Calculated properties

## cubic boron arsenide (F-43m), Co_i center, q = +1, spin state 2S = 2
DFT (r2SCAN) results
Co–B distance to the 4 nearest B neighbors: 2.13 Å
stretching force constant between cobalt and each of its 4 nearest boron atoms: 3.3 eV/Å²
Co–As distance to the 6 nearest As neighbors: 2.48 Å
stretching force constant between cobalt and each of its 6 nearest arsenic atoms: 4.2 eV/Å²

## beta-silicon carbide, Pt_Si center, 3C polytype, charge 0, spin 1, about Cs symmetry, nucleus: Si with 4 C at 1.84 to 1.88 Å, 3.13 Å from the atom with the most spin
PBEsol on HSE06 geometries results
remark: the ground state is unsure; the isotropic part lacks core polarization
²⁹Si Fermi contact term: 1.13 MHz
anisotropic part b of the silicon-29 hyperfine interaction (where A∥ = a + 2b): 0.07 MHz

## the reaction Sc(N(CH3)2)3* → Sc(N(CH3)2)2* + N(CH3)2* on Al/Sc-terminated Al3Sc(111) precovered with 6.9 CH3 per nm², 2.03 nm² cell
r2SCAN+rVV10//rev-vdW-DF2 results
remark: the same calculation in rev-vdW-DF2 missed its lab check on clean surfaces' barriers; getting through the layer probably has a higher barrier; it binds differently on the clean surface
ETS(covered) − ETS(clean), both relative to the gas phase: 1.56 eV

## amorphous gallium zinc oxide with an atomic Ga:Zn ratio of 5:1, Ga atom (with a share of the trapped electrons; neighbours O at 1.90, 1.95 and 1.96 Å; nearest metal Ga at 2.57 Å; 1.74 Å from the defect) at an O vacancy holding one H (charge -1; as H on metal; the missing O was bonded to 3 Ga; nearest metals Ga at 1.6 Å, Ga at 1.7 Å, Ga at 2.2 Å, Ga at 3.2 Å and Ga at 3.3 Å)
HSE06 ΔSCF on r2SCAN geometries results
remark: not checked against measurements; a learned potential made the glass; metals trap two of the electrons; without the cell's charged background, about 0.2 eV higher per unit of positive charge
Ga 2p XPS binding energy shift vs. the mean over Ga atoms in the defect-free film: -0.47 eV

## Pbcn HfO2 (010) slab in vacuum (6 cation layers), hkl in the 4.9 × 5.7 × 5.2 Å cell setting, 1 H2O/25 Å² adsorbed on each face
one-shot HSE06 on r2SCAN+rVV10 orbitals and geometries results
remark: not checked against measurements; it may have no barrier to the lower form; sensitive to the arrangement of H; only metastable; the k-mesh can miss a band edge
depth of the bulk conduction band minimum below the mean vacuum level of the two faces: 1.41 eV

## three-step thermal ALD of MoSi2 (MoOCl4 pulse, then SiH4 pulse, then H2 pulse) on Si-terminated hexagonal MoSi2(10-11), doses: 10 Pa for 2 s then 100 Pa for 10 s then 100 Pa for 10 s, with 5 s purges
a mean-field microkinetic model on r2SCAN+rVV10//rev-vdW-DF2 (worse than guessing on published processes) results
remark: this model missed its lab check; some by-products' volatility is assumed; saturation is unsure, as dense layers rebuild the surface; no growth of MoSi2, with solid SiO2 favoured; that may be false, as this functional puts deposition too far uphill
net Mo loading per cycle at T = 100 °C: 0.00 atoms/nm²
net Si loading per cycle at T = 100 °C: 0.00 atoms/nm²

## gas-phase ligand exchange via proton transfer WBr5 + (CH3)3CNH2 → W((CH3)3CNH)Br4 + HBr
ωB97X-D3(BJ) results
W-N distance (new bond, first product): 1.85 Å
Mayer bond order of the new W-N bond in the first product: 1.42
q_W (Hirshfeld, product 1): 0.46 e
distance between the newly bonded H and Br atoms in the second product: 1.42 Å
MBO of the newly formed H–Br bond in product 2: 0.99

## beta-gallia (C2/m), Ag_Ga center, charge -2, on the Ga site with 6 O at 1.94 to 2.07 Å, atom: Ga with 6 O at 1.87 to 2.10 Å, 3.1 Å from the defect
HSE06 ΔSCF on r2SCAN geometries results
remark: such values missed their lab check, which had only other elements
Ga 2p core-level shift relative to the same site in the perfect crystal: -0.96 eV
Ga 2p BE shift referenced to the mean over Ga sites in the pristine host: -1.00 eV